First-principles data

(110)-oriented KGaSe2 surface in I-4m2, tetragonal by r²SCAN+rVV10 → E_surf 0.40 J/m2
Mg2(O2)Cl2 in P-3m1, (0001) surface by r²SCAN+rVV10 → E_surf 0.11 J/m2